We ran DFT (PBEsol) on Zn6CuPd3Co2 (space group P-3m1) and found that its formation energy from the elements is -0.26 eV per atom.
When CuLaSiTe4 (space group Cmm2) is calculated with r2SCAN+rVV10, the formation energy from the elements is -0.72 eV per atom.
When Rh2RuTe6 (space group Pnma) is calculated with r2SCAN+rVV10, the formation energy from the elements is -0.45 eV per atom.
We ran r2SCAN meta-GGA on RuBiO4 (space group Fdd2) and found that its formation energy from the elements is -1.08 eV per atom.
We ran r2SCAN meta-GGA on RuCoBaO5 (space group P42/mmc) and found that its formation energy from the elements is -1.64 eV per atom.
When AgCs2I (space group Fm-3m) is calculated with r2SCAN meta-GGA, the formation energy from the elements is -0.81 eV per atom.
We ran r2SCAN meta-GGA on IrAu2Pt2O5 (space group Pm) and found that its formation energy from the elements is -0.53 eV per atom.
We ran r2SCAN+rVV10 on Mg3Si2S6 (space group P-31c) and found that its formation energy from the elements is -1.25 eV per atom.
We ran r2SCAN meta-GGA on Ru2Zn2O5 (space group Cmc21) and found that its formation energy from the elements is -1.04 eV per atom.
We ran r2SCAN+rVV10 on Co2Sc2Se5 (space group P3m1) and found that its formation energy from the elements is -1.15 eV per atom.
We ran r2SCAN+rVV10 on Ni3VP3 (space group P21/m) and found that its formation energy from the elements is -0.59 eV per atom.
When WHfO5 (space group P21/c) (spin-paired calculation) is calculated with r2SCAN+rVV10, the formation energy from the elements is -2.96 eV per atom.
When Lu2MoO5 (space group P2/m) is calculated with r2SCAN meta-GGA, the formation energy from the elements is -3.19 eV per atom.
We ran r2SCAN meta-GGA on RhAl3O6 (space group R3) and found that its formation energy from the elements is -2.66 eV per atom.
We ran r2SCAN meta-GGA on Hf2GaO4 (space group Pc) and found that its formation energy from the elements is -3.18 eV per atom.
When MoSnSe5 (space group Pca21) is calculated with r2SCAN+rVV10, the formation energy from the elements is -0.43 eV per atom.